## Ta<sub>2</sub>AlC MAX phase, (10-10) slab, 8.0-Å-thick slab
r2SCAN meta-GGA results
density of states within about 0.2 eV of the Fermi level: 0.491 states/eV per atom

## Hf<sub>2</sub>ZrS<sub>2</sub>Se<sub>4</sub>, ultrathin sheet
TASK results
electron affinity: 4.71 eV

## RhBO<sub>3</sub> (space group R-3c), Pb<sub>Rh</sub>, 1/8 substitution
DFT (PBEsol) results
remark: doubtful
theoretical widest gap near the Fermi level: 0.409 eV

## Mg2ZnSSe2 (space group Cmc21), (100) surface, 6.2 Å film
HSE06 hybrid DFT results
ionization potential: 6.42 eV